First-principles data

| Crystal | Method | Closest F(ads)–Al(surf) contact [Å] | r_max(C–H), adsorbate-internal bonds [Å] | Adsorbate C–F bond length [Å] |
|---|---|---|---|---|
| CH3F adsorbate on D0₂₃-type ZrAl3(110), Al termination | rev-vdW-DF2 | 2.24 | 1.10 | 1.44 |